Ga3BN2As2 (Cm, monoclinic), neutral arsenic monovacancy (V_As) (next to 2 B and 2 Ga), 32-atom cell, from the pure elements; hybrid DFT (HSE06) (remark: doubtful: it includes the strain energy of another functional's geometry); energy of formation: 2.73 eV
Ca2RhPdSn4 (Amm2, orthorhombic), neutral rhodium on the tin site (Rh_Sn) (next to 5 Ca, 2 Pd, 1 Rh and 4 Sn), 32-atom cell, from the pure elements; optB88-vdW (remark: doubtful: it includes the strain energy of another functional's geometry); energy of formation: 0.49 eV
ordered In0.5Ga0.5Se0.625Te0.375 (Pm, monoclinic), neutral gallium on the indium site (Ga_In) (site 1 of 4), 32-atom cell, from the pure elements; r²SCAN+D3(BJ)-ATM; energy of formation: 0.04 eV
TiPdCuIn (F-43m, cubic), neutral indium on the copper site (In_Cu), 32-atom cell, from the pure elements; DFT (r2SCAN); energy of formation: 0.68 eV